First-principles data

At the r2SCAN meta-GGA level, CsNbF3 (Pm-3m, No. 221) shows a density of 5.34 g/cm^3, an E_hull (compound itself excluded from the hull) of 320 meV per atom and an atomization energy per atom of 4.58 eV/atom.
At the r2SCAN meta-GGA level, NaCuSnSe2 (P4/nmm, No. 129) (temperature: 300, doping: 20) shows a complexity factor (n-type, 10²⁰ carriers/cm³, 300 K) of 6.9, an n-type PF_best/PF_worst at 300 K and the optimal doping for the best axis of 14.3, a p-type Fermi surface complexity factor Nv*K* at 10²⁰ cm⁻³ and 300 K of 8.9 and a best-to-worst-axis S²σ ratio at 300 K, at the hole concentration that maximizes the best-axis S²σ of 69.7.
At the r2SCAN meta-GGA level, MgHfF6 (P42/m) shows a density of 6.02 g/cm^3, an E_hull (compound itself excluded from the hull) of 43 meV per atom and an atomization energy per atom of 5.63 eV/atom.
According to DFT (PBE), BaMg2Pt (Cmcm, No. 63) has a density of 5.85 g/cm^3, an E_hull (compound itself excluded from the hull) of -39 meV per atom, an atomization energy per atom of 3.19 eV/atom and a N(EF) of 0.57 per eV per atom.
According to r2SCAN meta-GGA, YbNiSb half-Heusler has a density of 9.32 g/cm^3, an E_hull (compound itself excluded from the hull) of 49 meV per atom and an atomization energy per atom of 3.84 eV/atom.
At the r2SCAN meta-GGA level, NaGa(CO3)2 (R-3) shows a density of 3.51 g/cm^3, an E_hull (compound itself excluded from the hull) of -65 meV per atom and an atomization energy per atom of 5.39 eV/atom.
At the r2SCAN meta-GGA level, LiZn2InSe4 (I-4, No. 82) shows a volume per atom of 24.3 A^3/atom.
According to r²SCAN+rVV10, RaBaBr4 (P4/mmm, No. 123) has a density of 4.86 g/cm^3, an E_hull (compound itself excluded from the hull) of 24 meV per atom and an atomization energy per atom of 4.15 eV/atom.